Calculated properties

Q: What does r2SCAN0 give for SrCaSn2N4 (P4mm, no. 99)?
A: The calculated band gap is 2.73 eV.

Q: What does GW (G₀W₀@HSE06) give for SrFI (P4/nmm)?
A: The calculated band gap is 6.98 eV.

Task: estimate the DFT-HSE06 result for SrMgO2 (R-3m, no. 166).
Answer: calculated band gap 5.20 eV

Task: estimate the PBEsol+D3 result for K2LiInCl6 (P-3m1, no. 164).
Answer: calculated band gap 3.32 eV

Q: What does DFT-HSE06 give for MoSiGe (P3212, no. 153) (+0.75% (0001) biaxial strain)?
A: The calculated band gap is 0.49 eV.

Task: estimate the DFT-HSE06 result for La4Pt2CuAg5 (Fmm2).
Answer: calculated band gap 0.00 eV

Q: What does DFT-HSE06 give for ScAl2Ga2N5 (R3m, no. 160)?
A: The calculated band gap is 3.62 eV.

Q: What does DFT-HSE06 give for HfZr2C2 (C2/m, no. 12)?
A: The calculated band gap is 0.00 eV.

Q: What does r2SCAN+rVV10 give for BaSrCo2Ga2Sn4 (Amm2, no. 38)?
A: The calculated band gap is 0.00 eV.

Q: What does DFT-PBEsol give for CsRb3Sr2Ca2As4 (Fmm2, no. 42)?
A: The calculated band gap is 1.04 eV.

Q: What does DFT-HSE06 give for HgZn4Se2Te3 (R3m, no. 160) (under uniaxial strain of +2.4% in the [11-20] direction)?
A: The calculated band gap is 0.60 eV.

Task: estimate the HSE12s result for InSi2 (R-3m, no. 166).
Answer: calculated band gap 0.00 eV

Q: What does HISS give for Ni2InAuSn2 (P-4m2, no. 115) (lattice parameters set to Cu2InAuSn2 values)?
A: The calculated band gap is 0.00 eV.

Task: estimate the DFT (LDA) result for RhAl (P4/mmm, no. 123) (lattice parameters set to AgAl values).
Answer: calculated band gap 0.00 eV

Q: What does DFT-HSE06 give for InAl5As3Sb3 (P3m1, no. 156) (-1% (11-20) biaxial strain)?
A: The calculated band gap is 1.05 eV.

Task: estimate the DFT-HSE06 result for antiperovskite Y3SnC.
Answer: calculated band gap 0.00 eV